Simulation summary

PbSiC2 (space group Pmm2) | r2SCAN+rVV10 | density: 6.867 g/cm^3 | mean distance to the closest neighbouring atom: 1.889 Å | lattice constant a: 2.671 Å | length of lattice vector b: 3.138 Å | unit-cell edge length c: 7.481 Å | average distance from the Pb site to its 4 nearest neighbors: 2.596 Å